First-principles data

Pb2ZrTiO6 [I4mm] by rev-vdW-DF2 => ρ 7.95 g/cm³, formation energy ΔEcp relative to the most competing phases 16 meV per atom
Pt3GaTe2 [P63/mmc] by DFT (r2SCAN) => ΔHf -0.35 eV per atom
AuThN [R-3m, No. 166] by r2SCAN+rVV10 => V/N 20.6 Å³ per atom
CsCuAu2S2 [C2/m, No. 12], H_i center by the study of a defect (r2SCAN+rVV10, against HSE06's band edges) => E_form (mid-gap Fermi level, growth conditions favoring the defect) 1.87 eV, H⁺ interstitial formation energy at the valence band edge 1.28 eV
KCuSc2Te4 [P2/m, No. 10] by DFT (r2SCAN) => ρ 5.03 g/cm³, formation energy ΔEcp relative to the most competing phases 17 meV per atom, cohesive energy (E_coh) 3.93 eV per atom
CdGa2S4 [P-4m2] by HSE06+D3 => theoretical smallest direct band-gap energy Eg,dir 2.16 eV, ρ 4.06 g/cm³, formation energy ΔEcp relative to the most competing phases 151 meV per atom; vs lab value: CdGa2S4 (defect chalcopyrite, I-4): density = 4.03 g/cm³; CdGa2S4 (thiogallate, I-4): smallest direct gap = 3.25 eV (300 K, forbidden transition, optical)
CsCl-type nickel beryllide by DFT (PBE) => ΔHf -0.47 eV per atom
vanadyl arsenate [C2, No. 5], (010)-oriented surface by DD-RSH-CAM, with the vacuum from r2SCAN+rVV10 => DD-RSH-CAM ionization potential 10.97 eV, EA (DD-RSH-CAM) 5.98 eV
K2Cd2O3 [P21/c, No. 14], (100)-oriented surface by r2SCAN+rVV10 => γ_surf 0.74 J/m2
magnesium-doped GaAs with a dopant concentration of 10^16.85 cm⁻³, annealed at 550 °C after growth at 580 °C, an anion share of 0.35 and a hydrogen partial pressure of 10^−1 bar by HSE (33% exact exchange) defect energies in mass action => log₁₀(p/cm⁻³) 16.83, dopant chemical potential relative to saturation -0.313 eV
LaNiAl4 [Cmcm] by DFT (r2SCAN) => total magnetic moment per atom 0.00 μ_B/atom
WS2 with Nb impurities at 10^20.4 cm⁻³, grown at 1000 °C under conditions corresponding to 0.85 on a scale from anion-poor (0) to anion-rich (1) by VASP (PBEsol) => log₁₀(p/cm⁻³) 20.40, dopant chemical potential relative to saturation -0.356 eV
doped AlInP2 layer (d = 1 µm, N = 1·10¹⁵ cm⁻³) by DFT (PBEsol) => energy relative to the phase-separated binaries 10.8 meV per atom
CaY2Pd2 [C2/m] by DFT (r2SCAN) => ρ 5.58 g/cm³, formation energy ΔEcp relative to the most competing phases 52 meV per atom, cohesive energy (E_coh) 4.39 eV per atom, N(EF) 0.75 per eV per atom
Cl/Ge(111) at +1.2% strain by VASP (PBE) (remark: counted from the hydrogen-terminated face) => surface stress change -0.680 N/m
LuAgTe2 [P2/m] by r2SCAN+rVV10 => total magnetic moment per atom 0.00 μ_B/atom
CuIn [P6/mmm, No. 191] by DFT (r2SCAN) => V/N 18.3 Å³ per atom
AcTe [Pm-3m, No. 221] by r2SCAN+rVV10 => V/N 33.5 Å³ per atom
TbNi2Sb2 [P4/nmm] by DFT (r2SCAN) => ρ 9.00 g/cm³, formation energy ΔEcp relative to the most competing phases 93 meV per atom, N(EF) 0.39 per eV per atom
VV (q = 0) in zinc-blende SiC with two Ge atoms (one side, one back) and strain components (+2%, +2%, −2%) by our DFT code (PBE, 216 sites) => fine-structure parameter D 789.0 MHz, isotropic part of the ¹³C hyperfine tensor at C1 71.3 MHz, electron–nuclear dipolar coupling b for the ¹³C nucleus at C1 21.7 MHz
ZrOs (B2) phase at Os richness 0.7 by our DFT code (PBE, five facets) => {100} facet fraction 21.1 %, average work function Φ_avg 3.22 eV, average surface stress 2.47 N/m
Ti3Ta2Ag2C3 [R3m, No. 160] by a learned potential, on a structure that the potential relaxed and DFT didn't => MLIP-relaxed volume (no DFT relaxation) 13.46 Å³ per atom, formation energy from a machine-learning potential on its own relaxed structure without DFT relaxation -0.602 eV per atom, ML-potential decomposition energy (negative if stable, structure relaxed by the potential and not by DFT) 25 meV per atom
Cs2Cd2O3 [C2/m, No. 12], (001)-oriented surface by r2SCAN+rVV10 => ionisation energy 3.04 eV
calcium fluoroberyllate [I41/amd, No. 141] by r2SCAN+rVV10 => ΔHf -3.94 eV per atom